Computed values

Formula	Symmetry	Case	Theory	Remark	ΔBE(P 2p) vs. defect-free bulk [eV]
cubic InP	F-43m	hydrogen in an interstitial position paired with nitrogen incorporated on the phosphorus sublattice (H_{i}–N_{P}), charge +1, atom: P with 4 In at 2.49 to 2.60 Å, 3.8 Å from the defect	PBEsol ΔSCF on r2SCAN geometries	such values missed their lab check, which had only other elements; one k-point can split like atoms by about 0.3 eV	0.39